Simulation summary

* TiWAl₆ (C2/m, No. 12), -0.5% uniaxial strain along [100]: DFT (PBEsol) cell volume per atom 15.0 A^3/atom
* Nb2S3Te, sheet: HSE06 hybrid DFT calculated bandgap 0.00 eV
* LaRu12B6 (R-3m): HSE06 hybrid DFT calculated bandgap 0.00 eV
* zircon-type ytterbium orthoarsenate, -1.5% uniaxial strain along [001]: r2SCAN meta-GGA (remark: 4f levels left out) reciprocal of the direction-averaged inverse hole effective mass 2.709 m_0, elastic strain energy 2.808 meV/atom, σ (uniaxial, tension positive) -4.585 GPa